Simulation summary

triclinic SrLa₃Cr₂Ru₂O₁₂ in P1, no. 1 by r²SCAN → maximum local magnetic moment 2.33 μ_B, saturation magnetization 0.15 T, E(lowest non-FM order) − E(FM) -33 meV per magnetic atom
orthorhombic K₂As₃ in Fddd, no. 70 by HSE06 → calculated electronic band gap 1.19 eV
tetragonal La₃Cu₂Sb₄ in I4̄2d, no. 122, (301) face by r²SCAN → specific surface energy 0.85 J m-2
orthorhombic Ni₂Pt in Immm, no. 71 by r²SCAN → ΔH_f -0.09 eV/atom
orthorhombic CaFe₆Al₆ in Immm, no. 71 by r²SCAN → bulk modulus 115 GPa
NbMoInB2 in Cmcm by r2SCAN+rVV10 → net magnetization 0.00 μ_B/atom
orthorhombic PrC₁₂Br₂ in Imma, no. 74 by r2SCAN+rVV10 → elastic shear modulus 62 GPa, Young modulus 149 GPa
orthorhombic Ca₂NbO₄ in Pbca, no. 61 by r²SCAN → mass density 4.19 g/cm3, formation energy ΔE_cp relative to the most competing phases 97 meV/atom, cohesive energy of the solid 6.20 eV/atom